Computed values

r²SCAN+rVV10 gives the reaction Ge-O + NH3 → Ge-NH2 + H-O of one molecule with one Ge-O bond in GeO2 (amorphous) (product of attack on Ge with 4 O ligands, at one bond of length 1.75 Å selected for a low TS, leaving O attached to 2 Ge at 160° relative to the bond) (remark: a learned potential made the glass; the product is barely a minimum) an interatomic distance from the attacked Ge center to the leaving-group O of 3.03 Å, a Ge(attacked)–N(molecule) distance of 1.84 Å, an interatomic distance between the reacting molecule's N and the migrating H of 1.47 Å and a distance d(O–H) between the leaving and transferred atoms of 1.05 Å.